First-principles data

Q: What does DFT-r2SCAN give for Mn3Al9Si (P63/mmc) (at 600 K)?
A: The cubic anharmonic force as a percentage of the harmonic force at classical thermal displacements is 21, the four-phonon share of heat-carrying phonon scattering in per cent is 10 and the wave-like tunneling share of κL in percent is 16.

Q: What does r2SCAN+rVV10 give for Ba2CuO2Br (R-3m) (remark: without LO-TO splitting)?
A: The highest optical phonon frequency at Γ is 649 1/cm.

Q: What does PBEsol+SOC give for ordered W0.25Mo0.75 (R-3m)?
A: The a-axis plasma energy is 8.1 eV and the Drude plasma energy ħω_p in the c direction is 8.2 eV.

Task: estimate the DFT-PBEsol result for LaMn2Ge2 (I4/mmm).
Answer: spin-resolved plasma frequency ωp (each spin) 1.1 eV, DOS at EF per spin channel 0.50 per eV per atom, electron-phonon coupling strength for carriers of either spin 0.47 and λtr (each spin) 0.50